Computed values

DFT-r2SCAN gives tetragonal V2RuRh9 (space group P4/mmm) a mean Bader charge (V) of 1.29 e, a mean Bader charge (Ru) of 0.23 e and a mean Bader charge (Rh) of -0.31 e.
DFT-r2SCAN predicts that orthorhombic TiPd3Au4 (space group Immm) has an absorption of a small sphere in water (400 to 700 nm) of 12 μm²/μm³ and an absorption of a small sphere in water (700 to 1350 nm) of 2.7 μm²/μm³.
r²SCAN+U shifted to the HSE06 gap gives orthorhombic LuMnO3 (space group Pnma) a refractive index at long wavelengths of 2.25, an electronic permittivity of 5.08, a refractive index at 589 nm of 2.40, a birefringence at long wavelengths of 0.145, a birefringence at 589 nm of 0.235 and an onset of direct absorption at 1 per μm of 2.71 eV.
DFT-r2SCAN predicts that W4Fe3 (space group P6/mmm) has a states at Fermi level with spin-orbit coupling of 0.65 per eV per atom and a cohesive energy with spin-orbit coupling of 6.15 eV/atom.